[DFT-LDA] Sc-Ir-Ag compound Sc₂IrAg (P4/mmm), In_Ir center, 1-in-8 replacement (remark: doubtful: it includes the strain energy of another functional's geometry): energy of substitution = 0.96 eV
[HSE06+D3(BJ)] Hf₃TiS₂Se₆ (P3m1), As_Se center (site 4 of 6), 1-in-18 replacement: energy of substitution = 2.37 eV
[HSE06 hybrid DFT] Ba-Ca-Al compound BaCa₃Al₈ (Cm), Zn_Al center (site 2 of 4), 1-in-24 replacement: energy of substitution = 0.20 eV
[DFT (PBEsol)] Ga₄AlN₃P₂ (C2), Si_Ga center (4-fold site), 1-in-12 replacement: energy of substitution = 0.39 eV
[HSE06 hybrid DFT] In₄GaAlSb₆ (indium gallium aluminum antimonide) (Pmm2), P_Sb center (site 1 of 6), 1-in-12 replacement (remark: doubtful): energy of substitution = 0.17 eV
[SevenNet-l3i5 (machine-learned potential)] Ca4PdN2 (Cmcm), La substituting for Ca (4-fold site), 1 in 16: energy of substitution = -1.31 eV
[AM05] beta-K2SO4-type Ba₂SiO₄, Ga_Si center, 1-in-4 replacement (remark: doubtful: it includes the strain energy of another functional's geometry): energy of substitution = 5.94 eV
[PET-MAD-S 1.6 (machine-learned potential)] Ta-Cu-Ga compound TaCuGa₂ (P4/mmm), Nb_Ta center, 1-in-8 replacement: energy of substitution = -0.59 eV
[HSE06 hybrid DFT] In5P3As2 (C2/m), Sn substituting for P (site 2 of 2), 1 in 9: energy of substitution = 0.63 eV
[GAM] HfPdSi (Pnma), Bi substituting for Si, 1 in 8: energy of substitution = 3.82 eV
[HSE06+D3(BJ)] Zr2TiSe3Te3 (Cm), Bi substituting for Se (next to 3 Zr), 1 in 9: energy of substitution = 2.50 eV
[r2SCAN+D3(BJ)] wurtzite MgTe (P6₃mc), P_Mg center, 1-in-24 replacement (remark: doubtful: it includes the strain energy of another functional's geometry): energy of substitution = 4.39 eV
[PET-OMat-S (machine-learned potential)] SnGe (tin germanide) (R3m), Al_Sn center (site 1 of 4), 1-in-16 replacement: energy of substitution = 0.06 eV
[PET-OMat-S (machine-learned potential)] Cu₄TiTe₄ (copper titanium telluride) (I4̄2m), Bi_Te center, 1-in-16 replacement: energy of substitution = 1.53 eV
[WC] chalcopyrite ZnSiAs₂ (I4̄2d), Te_As center, 1-in-16 replacement (remark: doubtful: it includes the strain energy of another functional's geometry): energy of substitution = 1.31 eV
[optB86b-vdW] η-Fe₅Si₃, Pd_Fe center (15-fold site), 1-in-20 replacement (remark: doubtful: it includes the strain energy of another functional's geometry): energy of substitution = -0.10 eV
[PET-OMat-S+D3(BJ) (machine-learned potential)] Hg5SeTe4 (Cm), Au substituting for Hg (site 5 of 5), 1 in 15: energy of substitution = 0.44 eV
[DFT (PBEsol)] Y-Sc compound YSc₇ (Fm3̄m), Zr_Y center, 1-in-4 replacement: energy of substitution = -0.23 eV
[r2SCAN+D3(BJ)-ATM] SrIn2O4 (Fd-3m), N substituting for O, 1 in 16: energy of substitution = 5.04 eV
[r2SCAN meta-GGA] Mg₃Cd₃S₂Se₄ (P3m1), Al_Cd center (next to 3 S and 1 Se), 1-in-12 replacement (remark: doubtful): energy of substitution = 0.55 eV
[MS-B86bl] ScSCl (Pmmn), Zr substituting for Sc, 1 in 8 (remark: doubtful: it includes the strain energy of another functional's geometry): energy of substitution = 1.66 eV
[r2SCAN meta-GGA] LaNiSb (lanthanum nickel antimonide) (P6₃/mmc), Bi_Sb center, 1-in-8 replacement: energy of substitution = 0.81 eV
[PET-MAD-S 1.6 (machine-learned potential)] Ta₂NbWS₈ (tantalum niobium tungsten sulfide) (P3m1), P_S center (site 4 of 8), 1-in-32 replacement (remark: doubtful: it includes the strain energy of another functional's geometry): energy of substitution = 1.99 eV
[DFT-LDA] TiS₃ (titanium sulfide) (P2₁/m), Ge_S center (site 2 of 3), 1-in-24 replacement (remark: doubtful: it includes the strain energy of another functional's geometry): energy of substitution = 1.77 eV